HSE06 run on baddeleyite (zirconia), La_Zr-Sc_Zr complex, charge -1, spin 1/2, about C1 symmetry, nucleus: La with 7 O at 2.25 to 2.48 Å, part of the defect, 2.37 Å from the atom with the most spin (remark: this charge is never the stable one; the isotropic part lacks core polarization) finished: isotropic HFCC for lanthanum-139 = 131 MHz, anisotropic HF constant b of ¹³⁹La (defined by A∥ = a + 2b) = 34.6 MHz
HSE06 run on A-type lanthanum oxide, Y_La, charge -1, spin 1/2, about Cs symmetry, nucleus: La with 7 O at 2.37 to 2.90 Å, 3.73 Å from the atom with the most spin, mean of 2 alike (remark: hardly checked against measurements for such a metal; the defect's images may have set the spin's place; the orbital term is left out, and may be large; the isotropic part lacks core polarization) finished: isotropic HFCC for lanthanum-139 = -10.9 MHz, anisotropic HF constant b of ¹³⁹La (defined by A∥ = a + 2b) = 3.81 MHz
DD-PBE0 on HSE06 geometries run on ordered Hf0.5Zr0.5O2 in No. 7, La_Hf-W_Hf complex, polar orthorhombic phase, Hf and Zr in alternate (001) planes, charge -1, spin 1, about C1 symmetry, nucleus: La with 8 O at 2.23 to 2.92 Å, part of the defect, 3.68 Å from the atom with the most spin (remark: hardly checked against measurements for such a metal; the isotropic part lacks core polarization) finished: isotropic HFCC for lanthanum-139 = 1.18 MHz, anisotropic HF constant b of ¹³⁹La (defined by A∥ = a + 2b) = 0.62 MHz